DFT-PBEsol run on Hg3Mg2SbTe6Zn2 (P1), close pair finished: computed energy separation between the highest filled and lowest empty states = 0.000 eV
DFT-r2SCAN run on TiSnS3Se, neutral Se vacancy (next to 2 Sn and 1 Ti) in a sheet, 36-atom cell finished: computed energy separation between the highest filled and lowest empty states = 0.168 eV